{"formula": "Pt₈Ni", "sg": "I4/mmm, #139", "case": "(001)-oriented surface, 3.9 Å thick", "xc": "DFT (r2SCAN)", "mean distance to the nearest neighbour [Å]": 2.633, "distance between the film's outermost nuclei [Å]": 1.952, "shortest distance between two atoms [Å]": 2.587}
{"formula": "Y2PtAl", "sg": "P4/mmm", "case": "(110) surface, 7.5 Å film", "xc": "DFT (r2SCAN)", "mean distance to the nearest neighbour [Å]": 2.982, "distance between the film's outermost nuclei [Å]": 5.223, "shortest distance between two atoms [Å]": 2.820}
{"formula": "Sc₂BiSbTe₆", "sg": "Pm, #6", "case": "freestanding sheet, 1 layer thick", "xc": "r2SCAN+D3(BJ)", "mean distance to the nearest neighbour [Å]": 2.936, "height between the outermost atoms [Å]": 7.164, "lattice constant a [Å]": 4.233, "lattice constant b [Å]": 7.332}
{"formula": "TiZnGa", "case": "(11-20) film, about 8 Å thick, with In for the outermost Ga", "xc": "DFT (PBEsol)", "mean distance to the nearest neighbour [Å]": 2.578, "height between the outermost atoms [Å]": 7.077, "distance from a replaced site to the nearest atom of the rest of the film [Å]": 2.659}